r2SCAN+rVV10 run on tetragonal AlInAs₂ (001) [zincblende (100)] on a cubic InP (100) substrate, fit 2 finished: interfacial dipole step Δ_dip = 0.19 eV
r2SCAN with spin–orbit coupling run on intermetallic Hf₄VIn₃ in P4/mmm finished: anisotropy constant K = 1.70 MJ/m³, E_MCA = 1.8 meV per magnetic atom
r2SCAN+U run on manganese titanium oxide (MnTiO₃) in P1̄ finished: Néel temperature TN = 26 K, maximum magnon velocity v_max = 4.2 km/s, minimum spin-wave velocity = 0.39 km/s; vs measured: MnTiO3 (ilmenite): Néel temperature = 64 K (magnetic susceptibility)
r2SCAN run on intermetallic Hf₂NbIr in P4/mmm, 193Ir nuclear gamma resonance (NGR) spectrum finished: electric quadrupole splitting at the iridium nucleus = -3.13 mm/s, EFG Vzz (Ir) = -20.3 ×10²¹ V/m², (Vxx − Vyy)/Vzz at the Ir site = 0.00
r2SCAN run on iron-tungsten-phosphorus amorphous alloy (75 at.% Fe, 7 at.% W and 18 at.% P) (remark: a learned potential made the glass) finished: modulus of elasticity = 138.020 GPa
r2SCAN with hybrid band edges run on TiO₂/GaP gate stack (remark: a learned potential made the glass; this method failed its lab check) finished: electron barrier height = 0.041 eV
r2SCAN with spin–orbit coupling run on La5O2NS4 in C2/m finished: thermoelectric power of the undoped crystal at 900 K = -13 μV/K
r2SCAN run on intermetallic Ca₆Pt₅Au in Immm, 197Au nuclear gamma resonance (NGR) spectrum finished: electric quadrupole splitting at the gold nucleus = 0.27 mm/s, EFG Vzz (Au) = 2.58 ×10²¹ V/m², (Vxx − Vyy)/Vzz at the Au site = 0.11